| formula | space group | system | method | remark | result |
|---|---|---|---|---|---|
| Co5Al3 | Cmmm, No. 65 | - | LDA | - | density of states within about 0.4 eV of the Fermi energy 0.935 states/eV per atom; spin polarisation near the Fermi level -40.39 %; maximum local spin moment 1.569 μB |
| Ir6CoNi | C2/m, No. 12 | Vac_Ir^{×} center (next to 1 Co, 8 Ir and 3 Ni), simulation box of 32 atoms | PBEsol | - | density of states within about 0.4 eV of the Fermi energy 1.196 states/eV per atom; spin polarisation near the Fermi level -1.00 %; total spin magnetic moment of the cell 4.497 μB; maximum local spin moment 0.965 μB |
| SrBeAsH | P3m1, No. 156 | - | r²SCAN | - | theoretical smallest direct gap 2.742 eV |
| Ti6C5F | C2/m, No. 12 | - | BEEF-vdW | - | density of states within about 0.4 eV of the Fermi energy 0.332 states/eV per atom |
| Cd2STe | R3m | neutral S vacancy (site 3 of 4), 48-atom cell | r²SCAN | - | mean radial shift ⟨Δr⟩ of the defect's first neighbours (negative if inward) -0.189 Å; maximum host-atom displacement Δr_max 0.888 Å |
| orthorhombic BiFeO3 | - | (100)-oriented surface, 11.1 Å thick film | HSE06 | not the ground state | theoretical band-gap energy 2.15 eV |
| Ru2CuO6 | P42/mnm | (100) surface, 4.5 Å film | PBEsol | - | density of states within about 0.2 eV of the Fermi energy 0.671 states/eV per atom |
| Sr3Al2SnO9 | P-3m1, No. 164 | O_i^{×} center, simulation box of 45 atoms | r²SCAN | - | maximum host-atom displacement Δr_max 0.657 Å |
| FePd3 | I4/mmm, No. 139 | Vac_Fe^{×} center, simulation box of 32 atoms | PBEsol | - | mean radial shift ⟨Δr⟩ of the defect's first neighbours (negative if inward) -0.004 Å; maximum host-atom displacement Δr_max 0.009 Å |
| Ag5Al | Cmmm, No. 65 | (010)-oriented surface, 18.1 Å thick film | PET-MAD-S 1.6 (machine-learned potential) | - | E_surf 1.01 J m⁻² |
| AuSbS2 | P-1, No. 2 | - | HSE06 | - | theoretical band-gap energy 1.75 eV |
| Ga7P2Sb5 | Cm, No. 8 | Vac_Ga^{×} center (site 7 of 7), 42-atom cell, chemical potentials of the pure elements | PBEsol+D3(BJ) | doubtful: it includes the strain energy of another functional's geometry | formation enthalpy 2.79 eV |